Computed values

Calculations on AlMg3Pt2 (space group Fd-3m) (cell and coordinates from the r²SCAN meta-GGA) with r2SCAN + spin-orbit coupling + Boltzmann transport with a constant mean free path (remark: not checked against measurements) yield a transverse Lorentz-force magnetoresistance Δρ/ρ (mean over three axes, B × MFP = 100 T nm) of 3.3 %, a transverse Lorentz-force magnetoresistance Δρ/ρ (mean over three axes, B × MFP = 1000 T nm) of 68 %, a relative resistivity change from orbital motion in a longitudinal magnetic field, averaged over three axes at Bℓ = 100 T nm of 1.2 % and a relative resistivity change from orbital motion in a longitudinal magnetic field, averaged over three axes at Bℓ = 1000 T nm of 19 %.

With PBEsol + Boltzmann transport with a constant mean free path, we obtain for Bi2LaLi (space group P4/nmm) (cell and coordinates from the r²SCAN meta-GGA) (remark: not checked against measurements; without dispersion, so weakly bound layers or chains may lie too far apart) a transverse Lorentz-force magnetoresistance Δρ/ρ (mean over three axes, B × MFP = 100 T nm) of 3.0 %, a transverse Lorentz-force magnetoresistance Δρ/ρ (mean over three axes, B × MFP = 1000 T nm) of 75 %, a relative resistivity change from orbital motion in a longitudinal magnetic field, averaged over three axes at Bℓ = 100 T nm of 1.7 % and a relative resistivity change from orbital motion in a longitudinal magnetic field, averaged over three axes at Bℓ = 1000 T nm of 27 %.

Calculations on Ag7Ca2 (space group Cmcm) (geometry optimized at the r²SCAN level, axis convention b < a < c) with HSE06 + Boltzmann transport with a constant mean free path (remark: not checked against measurements) yield a transverse Lorentz-force magnetoresistance Δρ/ρ (mean over three axes, B × MFP = 100 T nm) of 6.8 %, a transverse Lorentz-force magnetoresistance Δρ/ρ (mean over three axes, B × MFP = 1000 T nm) of 100 %, a relative resistivity change from orbital motion in a longitudinal magnetic field, averaged over three axes at Bℓ = 100 T nm of 3.2 % and a relative resistivity change from orbital motion in a longitudinal magnetic field, averaged over three axes at Bℓ = 1000 T nm of 39 %.

Calculations on Ca2MgPd2 (space group Immm) (r2SCAN structure, axes a < b < c) with LAK + Boltzmann transport with a constant mean free path (remark: not checked against measurements) yield a transverse Lorentz-force magnetoresistance Δρ/ρ (mean over three axes, B × MFP = 100 T nm) of 1.4 %, a transverse Lorentz-force magnetoresistance Δρ/ρ (mean over three axes, B × MFP = 1000 T nm) of 33 %, a relative resistivity change from orbital motion in a longitudinal magnetic field, averaged over three axes at Bℓ = 100 T nm of 0.79 % and a relative resistivity change from orbital motion in a longitudinal magnetic field, averaged over three axes at Bℓ = 1000 T nm of 14 %.